Computed values

In4Al2P3Sb3 (space group P3m1), +0.75% axial strain in the [0001] direction by MACE-MPA-0 (machine-learned potential) -> energy relative to the unstrained cell 0.372 meV/atom, uniaxial stress, positive in tension 0.549 GPa
In2Ga2SSe3, freestanding sheet, strained +0.75% along both in-plane axes by PET-OMat-S (machine-learned potential) -> energy relative to the unstrained cell 0.829 meV/atom, mean in-plane stress, positive in tension 0.529 N/m
Pb3Sn3S5Se (space group Cm), -3% isotropic strain within the (001) plane by PET-OMat-S (machine-learned potential) (remark: doubtful: the cells may differ in a second way, such as a distortion that only some of them made, so their differences needn't come from the stated change) -> energy relative to the unstrained cell 8.926 meV/atom
ZrMoSi4 (space group P2), +1.6% biaxial strain in the (010) plane, other dimensions held by MACE-MPA-0 (machine-learned potential) -> energy relative to the unstrained cell 9.585 meV/atom, mean in-plane stress, positive in tension 6.184 GPa
h-BN (space group P63/mmc), +5.4% shear strain between [1-100] and [11-20] by rev-vdW-DF2 -> energy relative to the unstrained cell 27.73 meV/atom, shear stress 18.29 GPa
W2MoSi6 (space group C222), +1% isotropic strain within the (001) plane by PET-OMAD-S+D3(BJ) (machine-learned potential) -> energy relative to the unstrained cell 3.350 meV/atom, mean in-plane stress, positive in tension 4.053 GPa
SnGeS2Se2, sheet, -2% uniaxial strain along a shortest lattice vector by r2SCAN -> energy relative to the unstrained cell 3.721 meV/atom, uniaxial stress, positive in tension -1.566 N/m
Hf4TiCN4 (space group R3m), -4.5% isotropic strain within the (0001) plane by MACE-MPA-0 (machine-learned potential) -> energy relative to the unstrained cell 83.10 meV/atom, mean in-plane stress, positive in tension -27.39 GPa
BaSrZrSnO6 (space group F-43m), +1.2% isotropic strain within the (001) plane by PBEsol -> energy relative to the unstrained cell 4.058 meV/atom, mean in-plane stress, positive in tension 3.907 GPa
HfGeSi4N8 (space group I-4), +1% uniaxial strain along [001] by GFN1-xTB (tight binding) -> energy relative to the unstrained cell 0.379 meV/atom, uniaxial stress, positive in tension 1.092 GPa
layered perovskite Li2La2Ti3O10, +2% isotropic strain within the (110) plane by PBEsol -> energy relative to the unstrained cell 6.284 meV/atom, mean in-plane stress, positive in tension 4.673 GPa
Na2BaMgP2O8 (space group P-3), -2.25% biaxial strain in the (0001) plane by PET-MAD-S 1.6 (machine-learned potential) -> energy relative to the unstrained cell 8.528 meV/atom, mean in-plane stress, positive in tension -5.221 GPa
nickel sulphide (space group Fm-3m), (001) plane strained biaxially by +1%, remaining dimensions unchanged by WC (remark: doubtful: it includes the strain energy of another functional's geometry) -> energy relative to the unstrained cell 1.585 meV/atom
Ge5SnN8 (space group Pm), +0.5% isotropic strain within the (100) plane by PET-OMat-S (machine-learned potential) -> energy relative to the unstrained cell 0.603 meV/atom, mean in-plane stress, positive in tension 1.417 GPa
TaWMoP3 (space group Cm), (100) plane strained biaxially by -3%, remaining dimensions unchanged by PET-MAD-S 1.6 (machine-learned potential) -> energy relative to the unstrained cell 40.34 meV/atom, mean in-plane stress, positive in tension -15.69 GPa
Ti2TaWAl8 (space group Imm2), -0.75% axial strain in the [100] direction by PET-OMat-S (machine-learned potential) -> energy relative to the unstrained cell 0.307 meV/atom, uniaxial stress, positive in tension -0.828 GPa
HfSSe (space group P2/m), +1.5% biaxial strain in the (100) plane by PBE+D3(BJ) -> energy relative to the unstrained cell 4.665 meV/atom, mean in-plane stress, positive in tension 2.191 GPa
strontium lanthanum gallate (space group I4mm), -1.5% isotropic strain within the (110) plane by PET-OMat-S+D3(BJ) (machine-learned potential) -> energy relative to the unstrained cell 5.251 meV/atom, mean in-plane stress, positive in tension -4.325 GPa
CdZn5S3Se3 (space group P3m1), +1.5% shear strain between [1-100] and [11-20] by MACE-MPA-0 (machine-learned potential) -> energy relative to the unstrained cell 0.475 meV/atom, shear stress 0.442 GPa
GeSi4 (space group R-3m), +0.75% axial strain in the [1-100] direction by GFN1-xTB (tight binding) -> energy relative to the unstrained cell 0.464 meV/atom, uniaxial stress, positive in tension 0.879 GPa
Ba2ZnTeO6 (space group Fm-3m), -2% isotropic strain within the (001) plane by PBEsol -> energy relative to the unstrained cell 6.104 meV/atom, mean in-plane stress, positive in tension -3.763 GPa
chalcopyrite zinc germanium diarsenide (space group I-42d), -1% axial strain in the [001] direction by PBE+D3(BJ) -> energy relative to the unstrained cell 0.489 meV/atom, uniaxial stress, positive in tension -0.677 GPa
TaNbO5 (space group P2/m), (100) plane strained biaxially by -1.5%, remaining dimensions unchanged by PBEsol -> energy relative to the unstrained cell 2.559 meV/atom, mean in-plane stress, positive in tension -1.255 GPa
InGaAlP3 (space group P3m1), -2% isotropic strain within the (0001) plane by AM05 -> energy relative to the unstrained cell 9.546 meV/atom, mean in-plane stress, positive in tension -3.514 GPa
MgCdZnO3 (space group P3m1), (0001) plane strained biaxially by +1%, remaining dimensions unchanged by PBEsol -> energy relative to the unstrained cell 1.993 meV/atom, mean in-plane stress, positive in tension 2.394 GPa
Al5InSb6 (space group P31m), -2% isotropic strain within the (0001) plane by PBE -> energy relative to the unstrained cell 8.721 meV/atom, mean in-plane stress, positive in tension -2.300 GPa
Be4Se3S (space group P-43m), -2% isotropic strain within the (111) plane by LDA -> energy relative to the unstrained cell 8.976 meV/atom, mean in-plane stress, positive in tension -4.752 GPa
SnSi7Ge8 (space group Cm), -2.4% isotropic strain within the (100) plane by MACE-MPA-0 (machine-learned potential) -> energy relative to the unstrained cell 12.82 meV/atom, mean in-plane stress, positive in tension -3.959 GPa
half-Heusler NbCoSn, +0.75% isotropic strain within the (001) plane by r2SCAN -> energy relative to the unstrained cell 2.065 meV/atom, mean in-plane stress, positive in tension 2.603 GPa
manganese metatitanate-I, -1.5% isotropic strain within the (0001) plane by PET-OMat-S (machine-learned potential) -> energy relative to the unstrained cell 5.545 meV/atom, mean in-plane stress, positive in tension -5.327 GPa
HfS3, sheet, +0.8% biaxial strain in its plane by PBEsol -> energy relative to the unstrained cell 1.059 meV/atom, mean in-plane stress, positive in tension 1.060 N/m
SnO, sheet, +4% biaxial strain in its plane by LDA -> energy relative to the unstrained cell 27.07 meV/atom, mean in-plane stress, positive in tension 2.792 N/m